Relaxed structures from a DFT study of Sr on Hf's site next to W on Hf's site in HfZrO4 (Pc); polar orthorhombic phase, Hf and Zr in alternate (001) planes

They can include metastable forms, forms that only their symmetry keeps from distorting, and reference structures, such as a clean host or a free molecule. Many lattices were held, and may come from another functional. Learned potentials proposed many of the starting structures, and made any amorphous part.

A supercell with the defect (22 Hf, 96 O, 1 Sr, 1 W and 24 Zr atoms, charge -2, net moment 2 μB), relaxed in HSE06:
144
Lattice="-5.2731 -10.1022 5.0861 -5.25 5.0511 -10.1482 5.2808 -5.0511 -10.1641" pbc="T T T"
Zr -0.131 -1.192 -17.753
O -1.384 -4.865 -16.493
O -1.383 0.202 -16.439
O -0.706 -2.199 -15.932
Hf -2.416 -6.221 -15.232
Hf 0.21 -3.878 -15.23
Hf -2.425 -1.17 -15.21
O -3.834 -5.244 -13.971
O -1.175 -4.853 -13.958
O -3.807 -0.175 -13.957
O -1.176 0.179 -13.941
O -1.9 -7.237 -13.441
O -4.557 -2.887 -13.41
O 0.702 -2.869 -13.434
O -1.926 -2.174 -13.404
O -4.486 -7.886 -13.077
Zr -5.425 -6.219 -12.657
Zr -0.145 -6.232 -12.684
Zr -2.776 -3.875 -12.685
Zr 2.488 -3.842 -12.662
Zr -0.129 -1.184 -12.681
Zr -2.771 1.196 -12.66
Zr -2.78 -8.925 -12.648
O 3.728 -5.024 -11.5
O -4.041 -10.292 -11.357
O -1.384 -9.925 -11.408
O -4.037 -5.237 -11.396
O 1.173 -5.196 -11.401
O -1.424 -4.873 -11.411
O -4.029 -0.199 -11.406
O -1.381 0.182 -11.406
O -0.707 -7.245 -10.869
O -3.34 -2.863 -10.864
O 1.904 -2.807 -10.87
O -5.965 -2.206 -10.888
O -0.722 -2.191 -10.873
O -5.987 -7.224 -10.837
O -3.312 2.137 -10.813
O -3.284 -7.96 -10.711
Hf -2.455 -11.276 -10.161
Hf 0.194 -8.936 -10.16
Hf -2.44 -1.175 -10.151
Hf -5.078 -8.915 -10.135
Hf 2.8 -6.257 -10.13
Hf -2.438 -6.228 -10.127
Hf -5.076 -3.874 -10.137
Hf 0.19 -3.85 -10.143
Hf -5.071 1.169 -10.128
O -3.834 -10.295 -8.859
O -1.212 -9.905 -8.894
O 1.394 -5.251 -8.892
O -3.825 -5.235 -8.88
O -6.448 -4.884 -8.886
O -1.201 -4.86 -8.888
O -3.815 -0.204 -8.877
O -6.439 0.146 -8.884
O -1.189 0.174 -8.896
O 3.921 -5.008 -8.77
O -1.935 -12.312 -8.443
O 0.697 -7.921 -8.356
O 3.356 -7.329 -8.368
O -7.14 -2.206 -8.389
O -1.912 -2.183 -8.356
O -4.585 -7.928 -8.302
O -7.199 -7.223 -8.327
O -1.925 -7.194 -8.298
O -4.54 -2.88 -8.343
O 0.717 -2.89 -8.327
O -4.563 2.146 -8.322
Zr -0.193 -11.283 -7.629
Zr -2.799 -8.902 -7.617
Zr 2.475 -8.943 -7.612
Zr -5.416 -6.224 -7.586
Zr -0.144 -6.226 -7.608
Zr -8.051 -3.869 -7.592
Zr -2.771 -3.867 -7.606
Zr 2.493 -3.891 -7.635
Zr -5.401 -1.194 -7.6
Zr -0.142 -1.184 -7.618
Zr -2.779 1.184 -7.616
O 1.199 -10.246 -6.354
O -9.156 -5.383 -6.407
O -4.014 -10.286 -6.306
O -1.435 -9.786 -6.315
O -4.016 -5.228 -6.331
O 1.246 -5.223 -6.336
O -6.616 -4.829 -6.319
O -1.388 -4.849 -6.332
O -4.026 -0.182 -6.322
O -1.404 0.18 -6.342
O -0.893 -12.1 -5.98
O -8.489 -2.744 -5.931
O -3.365 -7.881 -5.789
O 1.915 -7.893 -5.791
O -5.989 -7.24 -5.79
O -0.692 -7.203 -5.767
O -3.326 -2.855 -5.797
O 1.927 -2.842 -5.807
O -5.912 -2.155 -5.765
O -0.702 -2.189 -5.798
O -3.361 2.2 -5.812
W -2.433 -11.197 -5.083
Hf -5.08 -8.918 -5.066
Hf 0.177 -8.916 -5.086
Hf -7.728 -6.204 -5.064
Hf -2.437 -6.219 -5.075
Hf -5.071 -3.865 -5.065
Hf 0.199 -3.86 -5.07
Hf -2.435 -1.171 -5.059
Sr 0.097 -13.908 -5.04
O -3.856 -10.306 -3.803
O -1.247 -9.906 -3.834
O -3.816 -5.224 -3.815
O -6.444 -4.877 -3.807
O -1.181 -4.874 -3.816
O -3.819 -0.176 -3.794
O -1.183 0.175 -3.823
O -9.029 -5.324 -3.683
O -1.891 -12.314 -3.422
O -4.555 -7.927 -3.278
O -7.166 -7.261 -3.258
O -1.933 -7.223 -3.27
O -4.554 -2.868 -3.258
O 0.711 -2.873 -3.262
O -1.913 -2.213 -3.303
Zr -2.804 -8.918 -2.545
Zr -5.427 -6.239 -2.532
Zr -0.154 -6.239 -2.539
Zr -2.781 -3.868 -2.536
Zr -0.15 -1.171 -2.508
O -4.051 -10.274 -1.27
O -1.428 -9.914 -1.259
O -4.049 -5.238 -1.265
O -1.413 -4.879 -1.26
O -3.359 -7.901 -0.737
O -5.994 -7.245 -0.733
O -3.37 -2.863 -0.735
O -0.711 -2.221 -0.702
Hf -2.469 -11.269 0.022
Hf -5.095 -8.92 0.007
Hf -2.446 -6.24 0.006
O -3.85 -10.26 1.229
O -3.82 -5.215 1.24
O -4.568 -7.907 1.785
